First-principles data

Compound; Symmetry; Functional; ΔHf [eV per atom]; measured
tetragonal Ac2 Ba1 O4; I-42d, no. 122; HSE; -3.06; -
27R-SiC; -; r²SCAN; -0.30; SiC (β, cubic, F-43m): formation enthalpy = -65.3 kJ/mol (298 K)
orthorhombic Al3 Ce1 Zn6; Cmcm, no. 63; r²SCAN; -0.18; -
monoclinic Li1 N1 Ni1; P21/c, no. 14; r2SCAN+rVV10; -0.28; -
monoclinic N3 O1 P2 Rb1; P21, no. 4; r2SCAN+rVV10; -1.18; -
Mn4CrS5; Cmc21; r2SCAN+rVV10; -0.99; -
hexagonal Cr1 K1 O2; P63mc, no. 186; GGA-PBE; -1.74; -
Na3W2Mo2O13; I4/mmm; GGA-PBEsol; -2.11; -
orthorhombic Ca3 Cu1 La1; Cmcm, no. 63; r²SCAN; -0.05; -
tetragonal As1 S1 U1; P4/nmm, no. 129; GGA-PBEsol; -1.12; -
tetragonal Ca5 O9 V4; I4/mmm, no. 139; r²SCAN; -2.72; -
Gd2OsO7; P-1; r²SCAN; -2.31; -
tetragonal ordered K1.25Na0.75S; I-42m, no. 121; r²SCAN; -1.23; -
monoclinic Cl13 Cs3 Hf2 Li2; C2, no. 5; r2SCAN+rVV10; -2.29; -
orthorhombic Cu4 Er3 Si4; Immm, no. 71; GGA-PBE; -0.64; -
monoclinic F6 Gd1 Na3; P21/m, no. 11; r2SCAN+rVV10; -3.53; -
orthorhombic Bi3 Sb1; Pnma, no. 62; r2SCAN+D4; 0.03; -
CeMg8Zn; Cm; r²SCAN; 0.00; -
tetragonal As1 Cs1 Te2 Ti2; P4/mmm, no. 123; r²SCAN; -0.92; -
Th2Au2Sn; Cmmm; r²SCAN; -0.75; -
rhombohedral La1 S2 Th1; R-3m, no. 166; r²SCAN; -2.23; -
monoclinic Co1 Mg2 Ni3 O6; C2/m, no. 12; r2SCAN+U; -1.84; -
RbY2SbS5; C2/m; r2SCAN+rVV10; -1.70; -
KSnBi; P63mc; HSE; -0.30; -
orthorhombic Ca1 Pd1 Sn2; Cmcm, no. 63; r²SCAN; -0.69; -
hexagonal B1 C1 Li1; P-6m2, no. 187; LDA; -0.42; -
tetragonal Be1 Ca2 Cr1 N4; I-4, no. 82; r²SCAN; -0.96; -
tetragonal Ba3 Hf2 O12 Ta2; P-4m2, no. 115; r²SCAN; -3.46; -
GaTaO4; I41md; r2SCANh; -2.67; -
Ba3Fe2O6; Imm2; r²SCAN; -2.39; -
CaNi4Si2; P42/mnm; r²SCAN; -0.51; -
AgIrF7; Imma; GGA-PBE; -1.40; -